Computed values

compound	space group	system	method	remark	result
chalcopyrite cadmium silicon phosphide	-	Bi-for-Cd substitution (Bi_Cd), 1 in 10	r2SCAN+rVV10	-	net μ_spin per cell 0.926 Bohr magnetons; maximum spin magnetic moment on a single atom 0.183 Bohr magnetons
orthorhombic MgSiN2	Pna21	Ge substituting for N (site 2 of 2), 1 in 16	optB88-vdW	-	net μ_spin per cell 0.998 Bohr magnetons; maximum spin magnetic moment on a single atom 0.305 Bohr magnetons
VNbMo2O10	P4mm	neutral H interstitial (H_i), 28-atom cell	HSE03	-	net μ_spin per cell 1 Bohr magnetons; maximum spin magnetic moment on a single atom 0.742 Bohr magnetons
WMo2VTe8	P-6m2	neutral H interstitial (H_i), 36-atom cell	LDA	doubtful: the moment doesn't fit the electron count, so bands are partly filled on this k-mesh	net μ_spin per cell 1.636 Bohr magnetons; maximum spin magnetic moment on a single atom 0.502 Bohr magnetons
CaMgP2Se6	-	neutral Mg on the P site (Mg_P) in a sheet, 30-atom cell	LDA	doubtful: the moment doesn't fit the electron count, so bands are partly filled on this k-mesh	net μ_spin per cell 1.499 Bohr magnetons; maximum spin magnetic moment on a single atom 0.121 Bohr magnetons
SbTeCl	-	neutral vacancy on the Sb sublattice (V_Sb) in a sheet, 36-atom cell	PBEsol	doubtful: the moment doesn't fit the electron count, so bands are partly filled on this k-mesh	net μ_spin per cell 0.500 Bohr magnetons; maximum spin magnetic moment on a single atom 0.063 Bohr magnetons
zirconium triselenide (ZrSe3)	P2_1/m	Co-for-Se substitution (Co_Se) (site 2 of 3), 1 in 24	LDA	doubtful: the moment doesn't fit the electron count, so bands are partly filled on this k-mesh	net μ_spin per cell 1.996 Bohr magnetons; maximum spin magnetic moment on a single atom 1.566 Bohr magnetons
NiIn2GeO6	R3	Ga-for-Ge substitution (Ga_Ge), 1 in 4	r2SCAN+rVV10	-	net μ_spin per cell 7 Bohr magnetons; maximum spin magnetic moment on a single atom 1.679 Bohr magnetons
NbAs2	C2/m	Fe substituting for As (8-fold site), 1 in 24	PBEsol+SOC	-	net μ_spin per cell 1.022 Bohr magnetons; maximum spin magnetic moment on a single atom 2.239 Bohr magnetons; largest magnitude of the atomic orbital moment μ_L 0.069 Bohr magnetons
Li4ZnN2	R-3m	neutral vacancy on the N sublattice (V_N), 28-atom cell	MS1	doubtful	net μ_spin per cell 0.156 Bohr magnetons; maximum spin magnetic moment on a single atom 0.010 Bohr magnetons
Rb2CuF5	P4/mmm	neutral Cu self-interstitial (Cu_i), 32-atom cell	vdW-DF-cx	-	net μ_spin per cell 0.988 Bohr magnetons; maximum spin magnetic moment on a single atom 0.828 Bohr magnetons
Sr2CaPbS4	P2/m	Al-for-Pb substitution (Al_Pb), 16.7% Al	r2SCAN	-	net μ_spin per cell 1 Bohr magnetons; maximum spin magnetic moment on a single atom 0.443 Bohr magnetons
In7As3Sb4	Cm	neutral In vacancy (site 4 of 7), 42-atom cell	r2SCAN+D4	doubtful: the moment doesn't fit the electron count, so bands are partly filled on this k-mesh	net μ_spin per cell 0.753 Bohr magnetons; maximum spin magnetic moment on a single atom 0.105 Bohr magnetons
In2Al4P5Sb	P3m1	neutral Al interstitial, 36-atom cell	PBEsol	doubtful	net μ_spin per cell 0.332 Bohr magnetons; maximum spin magnetic moment on a single atom 0.026 Bohr magnetons
rubidium tetrachloromanganate(II) (Rb2MnCl4)	I4/mmm	O-for-Cl substitution (O_Cl) (next to 1 Mn), 1 in 16	PBEsol	-	net μ_spin per cell 1 Bohr magnetons; maximum spin magnetic moment on a single atom 4.311 Bohr magnetons
AgNCO	Cmcm	Si substituting for O, 1 in 8	rVV10	-	net μ_spin per cell 2 Bohr magnetons; maximum spin magnetic moment on a single atom 0.160 Bohr magnetons